Calculated properties

amorphous Si$_{0.78}$Al$_{0.16}$B$_{0.06}$O$_{1.89}$ by r2SCAN with HSE06's shift (remark: a learned potential made the glass) -> theoretical Tauc gap energy E$_{T}$ 7.25 eV, refractive index n at λ = 633 nm 1.480
amorphous HfYSiO$_{x}$N$_{y}$ (Hf:Y:Si = 60:34:6, O:N = 50:50) by r2SCAN with HSE06's shift (remark: a learned potential made the glass) -> theoretical Tauc gap energy E$_{T}$ 3.52 eV, refractive index n at λ = 633 nm 2.371
amorphous Pb$_{0.5}$Bi$_{0.4}$Te$_{0.1}$O$_{1.3}$ by r2SCAN with HSE06's shift (remark: a learned potential made the glass) -> theoretical Tauc gap energy E$_{T}$ 2.84 eV, refractive index n at λ = 633 nm 2.380
amorphous Ti$_{0.85}$Si$_{0.1}$Te$_{0.05}$O$_{2}$ by r2SCAN meta-GGA (remark: a learned potential made the glass) -> static dielectric constant 24.4
amorphous B$_{0.68}$Na$_{0.17}$P$_{0.15}$O$_{1.48}$ by r2SCAN with HSE06's shift (remark: a learned potential made the glass) -> theoretical Tauc gap energy E$_{T}$ 7.50 eV, refractive index n at λ = 633 nm 1.514
amorphous SiAlO$_{x}$N$_{y}$ (Si:Al = 85:15, O:N = 80:20) by r2SCAN meta-GGA (remark: a learned potential made the glass) -> static dielectric constant 5.64
amorphous HfSiO$_{x}$N$_{y}$ (Hf:Si = 95:5, O:N = 50:50) by r2SCAN+rVV10 (remark: a learned potential made the glass) -> mass density ρ$_{m}$ 9.964 g/cm3, Young's modulus 174 GPa, average cation coordination 5.94, average bond length 2.128 Å, ΔE$_{f}$ -2.66 eV atom⁻¹
amorphous Si88Zr12 oxynitride with 46% N by r2SCAN meta-GGA (remark: a learned potential made the glass) -> static dielectric constant 8.39
amorphous Ge25As24Si10S41 by a learned potential -> ρ$_{mass}$ 3.297 g/cm3, total atom concentration 38.12 atoms/nm³, mean coordination number ⟨r⟩ 2.90
amorphous In$_{0.69}$Zn$_{0.22}$Sn$_{0.09}$O$_{1.43}$ by r2SCAN meta-GGA (remark: a learned potential made the glass) -> static dielectric constant 16.2
amorphous Ge$_{0.1}$Sb$_{0.25}$Te$_{0.1}$Se$_{0.55}$ by r2SCAN meta-GGA (remark: a learned potential made the glass) -> static dielectric constant 20.4
amorphous As$_{0.25}$Sb$_{0.25}$P$_{0.15}$Te$_{0.35}$ by r2SCAN+rVV10 (remark: a learned potential made the glass) -> mass density ρ$_{m}$ 5.391 g/cm3, Young's modulus 24.3 GPa, mean coordination 2.74, average bond length 2.669 Å, ΔE$_{f}$ 0.0916 eV atom⁻¹
amorphous Ti$_{0.81}$Pb$_{0.19}$O$_{1.81}$ by r2SCAN with HSE06's shift (remark: a learned potential made the glass) -> theoretical Tauc gap energy E$_{T}$ 3.72 eV, refractive index n at λ = 633 nm 2.398
amorphous SiYO$_{x}$N$_{y}$ (Si:Y = 70:30, O:N = 30:70) by r2SCAN meta-GGA (remark: a learned potential made the glass) -> static dielectric constant 12.7
amorphous SiAlO$_{x}$N$_{y}$ (Si:Al = 65:35, O:N = 78:22) by r2SCAN+rVV10 (remark: a learned potential made the glass) -> mass density ρ$_{m}$ 2.730 g/cm3, Young's modulus 131 GPa, average cation coordination 4.11, average bond length 1.719 Å, ΔE$_{f}$ -2.54 eV atom⁻¹
glassy silicon potassium sodium phosphorus oxide (K/(Si+K+Na+P) = 0.3, Na/(Si+K+Na+P) = 0.1, P/(Si+K+Na+P) = 0.1) by r2SCAN with HSE06's shift (remark: a learned potential made the glass) -> theoretical Tauc gap energy E$_{T}$ 6.04 eV, refractive index n at λ = 633 nm 1.486
glassy magnesium aluminum titanium oxide (Al/(Mg+Al+Ti) = 0.35, Ti/(Mg+Al+Ti) = 0.1) by a learned potential -> ρ$_{mass}$ 3.054 g/cm3, total atom concentration 87.18 atoms/nm³, mean coordination of the cations 4.773
amorphous Ga$_{0.24}$Ge$_{0.05}$Se$_{0.71}$ by r2SCAN with HSE06's shift (remark: a learned potential made the glass) -> refractive index n at λ = 1550 nm 2.647
amorphous Zn$_{0.73}$W$_{0.2}$Si$_{0.07}$O$_{1.47}$ by r2SCAN+rVV10 (remark: a learned potential made the glass) -> mass density ρ$_{m}$ 5.760 g/cm3, Young's modulus 68.1 GPa, average cation coordination 4.44, average bond length 1.930 Å, ΔE$_{f}$ -1.91 eV atom⁻¹
amorphous Al$_{0.67}$Si$_{0.33}$O$_{1.665}$ by r2SCAN+rVV10 (remark: a learned potential made the glass) -> mass density ρ$_{m}$ 2.842 g/cm3, Young's modulus 114 GPa, average cation coordination 4.28, average bond length 1.747 Å, ΔE$_{f}$ -3.10 eV atom⁻¹
amorphous Al45Si30Y25 oxynitride with 12% N by r2SCAN meta-GGA (remark: a learned potential made the glass) -> static dielectric constant 9.90
amorphous Si65B35 oxynitride with 20% N by r2SCAN meta-GGA (remark: a learned potential made the glass) -> static dielectric constant 4.35
Co–P glass (80 at.% Co and 20 at.% P) by r2SCAN meta-GGA (remark: a learned potential made the glass) -> mass density ρ$_{m}$ 8.122 g/cm3, mean coordination 12.1, average bond length 2.484 Å, ΔE$_{f}$ -0.0968 eV atom⁻¹
amorphous Si$_{0.485}$Al$_{0.405}$Y$_{0.11}$O$_{1.742}$ by a learned potential -> ρ$_{mass}$ 2.784 g/cm3, total atom concentration 73.90 atoms/nm³, mean coordination of the cations 4.368